First-principles data

We ran PBEsol on ZnPbSSe in R3m and found that its cell volume per atom is 21.9 Å³/atom. Measurements on unstrained AlP (zincblende, F-43m) find a zone-centre TO phonon of 439.4 cm⁻¹ (single crystal). We ran LDA on AlP in Fm-3m (on the lattice of AlAs) (remark: without LO-TO splitting) and found that its maximum zone-center phonon frequency (no LO-TO splitting) is 130 1/cm.